Task: estimate the DFT (r2SCAN) result for Li$_{4}$Br$_{3}$F (Pmn2$_{1}$, #31).
Answer: mean electron mass 0.48 electron masses

Task: estimate the r2SCAN+rVV10 result for K$_{2}$PdTeS (Imm2, #44).
Answer: mean electron mass 0.56 electron masses